DFT results

The (112̄0) face of Cd2 Mg1 S4 Zn1 (R3m, #160) (10.0 Å film) was studied in PBEsol, where its surface energy per unit area equals 0.46 J/m2.
The (110) face of Heusler ZrNi₂Ga (8.5 Å film) was studied in r²SCAN, where its surface energy per unit area equals 1.65 J/m2.
Within HSE12s+SOC, the (010) face of Mo3 Si4 Ti2 (P2₁/c, #14) (13.2 Å film) (remark: doubtful: it includes the strain energy of another functional's geometry) is found to have a surface energy per unit area of 2.30 J/m2.
Within MS0, the (101̄0) face of Al3 Ir1 Nb2 (P6₃/mmc, #194) (13.4 Å film) (remark: doubtful: it includes the strain energy of another functional's geometry) is found to have a surface energy per unit area of 1.93 J/m2.
The (001) surface of CaGa2Al (Pnma) (11.2 Å film) was studied in WC (remark: doubtful: it includes the strain energy of another functional's geometry), where its surface energy per unit area equals 0.98 J/m2.
Within HISS, the (101̄0) face of Al3 Ni2 Pt1 (P3̄m1, #164) (7.2 Å film) (remark: doubtful: it includes the strain energy of another functional's geometry) is found to have a surface energy per unit area of 1.96 J/m2.
Within r2SCAN+rVV10, the (100) face of Co1 Ir2 (C2/m, #12) (9.3 Å film) (remark: doubtful: it includes the strain energy of another functional's geometry) is found to have a surface energy per unit area of 3.40 J/m2.
Within MEAM (force field), the (001) surface of MnFe4 (I4/mmm) (14.0 Å film) is found to have a surface energy per unit area of 2.48 J/m2.
The (001) surface of ScW (P4/nmm) (15.0 Å film) was studied in SOGGA (remark: doubtful: it includes the strain energy of another functional's geometry), where its surface energy per unit area equals 0.88 J/m2.
The (010) surface of KNa2P (Pmmn) (16.0 Å film) was studied in PBEsol+D3(BJ)-ATM, where its surface energy per unit area equals 0.56 J/m2.
Within LDA, the (101) face of tetragonal U₃Si (7.3 Å film) (remark: doubtful: it includes the strain energy of another functional's geometry) is found to have a surface energy per unit area of 2.07 J/m2.
Within r²SCAN, the (100) face of Co2 Mg3 Y2 (Cmmm, #65) (9.3 Å film) (remark: doubtful: it includes the strain energy of another functional's geometry) is found to have a surface energy per unit area of 1.23 J/m2.